Na2AgO2 (Immm) / r2SCAN / density ρ: 4.20 g/cm3 / energy relative to competing phases: 68 meV/atom / cohesive energy (E_coh): 3.12 eV per atom
KMn(CO3)F (P-6c2) / r2SCAN+U / density ρ: 3.00 g/cm3 / energy relative to competing phases: -9 meV/atom
Ruddlesden–Popper SrGd2Fe2O7 (P42/mnm) / HSE06 / density ρ: 6.94 g/cm3
ReRuB4 (P-6m2) / r2SCAN / density ρ: 10.22 g/cm3 / cohesive energy (E_coh): 6.83 eV per atom / electronic density of states at the Fermi level N(EF): 0.18 per eV per atom
lithium hexafluororhodate(IV) (Li2RhF6) (P42/mnm) / r2SCAN / density ρ: 3.99 g/cm3 / energy relative to competing phases: -55 meV/atom / cohesive energy (E_coh): 3.97 eV per atom
Na3Ca2Ir3O12 (P-62m) / PBE / density ρ: 6.01 g/cm3 / cohesive energy (E_coh): 4.76 eV per atom / electronic density of states at the Fermi level N(EF): 0.39 per eV per atom
ScCuGe (F-43m) / r2SCAN / density ρ: 5.82 g/cm3 / energy relative to competing phases: 75 meV/atom / cohesive energy (E_coh): 4.57 eV per atom / electronic density of states at the Fermi level N(EF): 0.10 per eV per atom
CaSiO(OH)3Cl (P3) / r2SCAN+rVV10 / density ρ: 2.55 g/cm3 / energy relative to competing phases: 183 meV/atom / cohesive energy (E_coh): 4.70 eV per atom
RbFe3Ni2As2 (R-3m) / r2SCAN / density ρ: 6.24 g/cm3 / cohesive energy (E_coh): 4.01 eV per atom / electronic density of states at the Fermi level N(EF): 0.54 per eV per atom
calcium carbide (CaC2) (Immm) / r2SCAN / density ρ: 3.38 g/cm3 / cohesive energy (E_coh): 5.65 eV per atom / electronic density of states at the Fermi level N(EF): 0.24 per eV per atom; vs measured: CaC2 (tetragonal, I4/mmm): density = 2.22 g/cm³ (298 K)
HgSi2O4Cl2 (P-1) / r2SCAN+rVV10 / density ρ: 3.92 g/cm3 / energy relative to competing phases: 52 meV/atom / cohesive energy (E_coh): 4.98 eV per atom
CaSn2F6 (P-1) / r2SCAN+rVV10 / density ρ: 4.52 g/cm3 / energy relative to competing phases: -8 meV/atom / cohesive energy (E_coh): 4.67 eV per atom
TlFeO2 (I-42d) / r2SCAN+U / density ρ: 7.32 g/cm3
monoclinic copper germanium sulfide / r2SCAN / density ρ: 4.48 g/cm3 / energy relative to competing phases: 9 meV/atom / cohesive energy (E_coh): 3.83 eV per atom; vs measured: density = 4.36 g/cm³
Li2Sr2BN3 (R-3m) / r2SCAN+rVV10 / density ρ: 3.54 g/cm3 / energy relative to competing phases: 74 meV/atom / cohesive energy (E_coh): 4.42 eV per atom
Cr3O5 (C2/c) / r2SCAN+U / density ρ: 4.96 g/cm3 / electronic density of states at the Fermi level N(EF): 0.139 per eV per atom